First-principles data

Crystal  Space group  System  Theory  Vacuum work function [eV]
Sc3GeN(101) slab  #127  d_slab = 7.1 Å  DFT-PBEsol  3.0
WTe2  -  Bi-for-Te substitution (Bi_Te) in a sheet, sublattice concentration 1/24  DFT (r2SCAN)  4.9
Ti4Al3(0001) slab  #176  d_slab = 6.7 Å  DFT (r2SCAN)  4.4
NbNiAs(001) slab  #62  d_slab = 14.4 Å  BLYP  3.5